Task: estimate the PBEsol on r²SCAN+rVV10 geometries result for a free-standing (100) film of 6 cation layers cut from body-centred tetragonal (P42/mnm) AlN (indexed using lattice parameters 5.3, 5.3 and 3.1 Å, 2×1 simulation cell, 2 H$_2$O per 33 Å² added to each of the two surfaces) (remark: not checked against measurements).
Answer: energy relative to the bulk wurtzite (P63mc) phase and free H2O at 0 K -69.6 meV per cation and energy of the crystal that it was cut from relative to the bulk wurtzite (P63mc) phase 76.8 meV per cation